With r2SCAN meta-GGA, we obtain for Be migration by the vacancy mechanism in Ta2C (P-3m1) (on Ta's site, paired with a vacancy of Ta) a magnetic moment of Be in the lowest-energy state of 0 μB, a defect-induced volume change upon relaxation, lowest-energy state of -5.2 Å^3 and a minimum Be-C distance in the ground state of 1.87 Å. With r2SCAN meta-GGA, we obtain for an excess Be atom in non-crystalline TiSi (starting positions at the largest voids, after relaxation, mean over sites) (remark: a learned potential made the glass) an on-site magnetic moment of beryllium in its relaxed configuration of 0 μB and a separation of the beryllium atom from its closest neighbor in the relaxed state of 2.14 Å. With r2SCAN meta-GGA, we obtain for an extra Be atom in amorphous TiN (relaxed from the largest voids, mean over sites) (remark: a learned potential made the glass) a magnetic moment on Be at the transition state for the lowest-energy-barrier hop of 0 μB and a shortest interatomic distance to Be at the saddle point of the minimum-barrier jump of 1.62 Å. Calculations on Be migration by the vacancy mechanism in Ti (P63/mmc) (on Ti's site, paired with a vacancy of Ti) with r2SCAN meta-GGA yield a local magnetic moment on Be in the transition state of 0 μB, a transition-state relaxation volume of -11.8 Å^3 and a minimum Be-Ti distance at the transition state of 2.47 Å. With r2SCAN meta-GGA, we obtain for substitutional Be on the Ta site in amorphous Ta4N (unweighted average over sites) (remark: a learned potential made the glass) an on-site magnetic moment of Be of 0 μB and a shortest Be–X distance (X = any atom) of 1.82 Å.